Simulation summary

MnNi2As (space group Fm-3m, cubic) was studied in r²SCAN, where its net moment equals 1.10 μB per atom.